- Heusler Ru$_2$HfSn: LDA density of states within about 0.2 eV of the Fermi level 0.116 states/eV per atom
- hexagonal HfWN$_2$ [P-6m2], at p = 2 GPa: r2SCAN density of states within about 0.2 eV of the Fermi level 0.198 states/eV per atom, mean Fermi velocity 2.871 10⁵ m/s
- trigonal CSi$_3$ [P3m1], +2.4% uniaxial strain parallel to [0001]: rSCAN density of states within about 0.2 eV of the Fermi level 0.243 states/eV per atom, mean Fermi velocity 6.411 10⁵ m/s
- trigonal Pt$_2$SnTe$_6$ [P-3m1]: r²SCAN+D3(BJ) density of states within about 0.2 eV of the Fermi level 0.444 states/eV per atom
- cubic ZrV$_3$N$_4$ [Pm-3m]: r2SCAN density of states within about 0.2 eV of the Fermi level 0.823 states/eV per atom, shear modulus (Hill average) 173.4 GPa, Young's modulus (Hill average) 436.3 GPa, elastic constant C11 616.0 GPa, elastic constant C12 143.2 GPa, elastic constant C44 140.6 GPa
- A15 Nb$_3$Au, cell parameters taken from Nb$_3$Rh: PBEsol density of states within about 0.2 eV of the Fermi level 1.306 states/eV per atom
- tetragonal Sr$_2$TiNbO$_6$ [P4/mmm]: PBEsol density of states within about 0.2 eV of the Fermi level 0.209 states/eV per atom
- hexagonal PbGe$_2$C [P-6m2]: AM05 density of states within about 0.2 eV of the Fermi level 0.111 states/eV per atom
- cubic copper sulfate (CuSO$_4$) [F-43m]: LDA density of states within about 0.2 eV of the Fermi level 0.958 states/eV per atom, spin polarisation near the Fermi level -94.97 %, largest spin moment on one atom 0.542 μB [experiment: CuSO4 (Pnma): ordered moment 0.83 μB (for Cu, 4.2 K)]
- CoPdGe2 [P21]: revPBE density of states within about 0.2 eV of the Fermi level 0.505 states/eV per atom
- tetragonal SrAgNiAs$_2$ [I-4m2]: SCAN density of states within about 0.2 eV of the Fermi level 0.360 states/eV per atom
- Ni2InSb [P21]: r2SCAN density of states within about 0.2 eV of the Fermi level 0.409 states/eV per atom